Computed values

compound & symmetry & case & method & remark & result & experimental value \\
\hline
tetragonal MgZnC & P4/mmm & m/n superlattice, m = 2, n = 2 & TM & - & m$_{h}$* (harmonic average over directions) 0.232 mₑ; median optical transition energy E$_{med}$ 4.177 eV & - \\
Ba2Sr2SeSTe2 & Pmm2 & 1 + 1 superlattice & MS1 & - & m$_{h}$* (harmonic average over directions) 0.519 mₑ & - \\
rhombohedral CaTlSeBr & R3m & - & r2SCAN+rVV10 & - & m$_{h}$* (harmonic average over directions) 0.551 mₑ & - \\
tetragonal CsSrSb & P4/nmm & - & HSE06 hybrid DFT & - & m$_{h}$* (harmonic average over directions) 1.038 mₑ & - \\
monoclinic ordered AlGaSe$_{1.5}$S$_{0.5}$Te & Cm & m/n superlattice, m = 1, n = 1 & DFT (PBEsol) & - & m$_{h}$* (harmonic average over directions) 0.446 mₑ & - \\
orthorhombic LaGaSe$_{2}$ & Pmn2$_{1}$ & - & MS-PBEl & - & m$_{h}$* (harmonic average over directions) 0.364 mₑ; median optical transition energy E$_{med}$ 3.913 eV & - \\
tetragonal ordered Rb$_{0.5}$K$_{0.5}$CuC$_{2}$ & P$\bar{4}$m2 & m/n superlattice, m = 1, n = 1 & DFT-LDA & doubtful: it relaxed to a cell whose proportions differ from the given one's by over 8% & m$_{h}$* (harmonic average over directions) 5.040 mₑ; polycrystalline shear modulus in the Voigt-Reuss-Hill approximation 15.49 GPa; polycrystalline Young's modulus (Hill) 40.81 GPa; max. Γ phonon freq. (computed cell) 1986 cm-1; median optical transition energy E$_{med}$ 3.836 eV; ν$_{VRH}$ 0.317 & - \\
monoclinic RbScSeS & Pm & m/n superlattice, m = 1, n = 1 & revTPSS & doubtful & m$_{h}$* (harmonic average over directions) 0.485 mₑ & - \\
zinc-blende ZnS & F$\bar{4}$3m & - & r2SCAN+D3(BJ) & - & m$_{h}$* (harmonic average over directions) 0.398 mₑ & hole mass = 0.59 m_e (zincblende, 300 K) \\
orthorhombic ordered GaAs$_{0.5}$P$_{0.5}$ & Pca2$_{1}$ & m/n superlattice, m = 2, n = 2 & HSE03 & - & m$_{h}$* (harmonic average over directions) 0.219 mₑ & - \\
tetragonal MgAl$_{2}$Se$_{2}$S$_{2}$ & P$\bar{4}$ & m/n superlattice, m = 2, n = 2 & v2-sregTM & - & m$_{h}$* (harmonic average over directions) 1.373 mₑ & - \\
monoclinic ordered Mg$_{0.5}$Zn$_{0.25}$Cd$_{0.25}$S$_{0.25}$Se$_{0.75}$ & Cm & m/n superlattice, m = 2, n = 2 & DFT (PBEsol) & - & m$_{h}$* (harmonic average over directions) 0.383 mₑ & - \\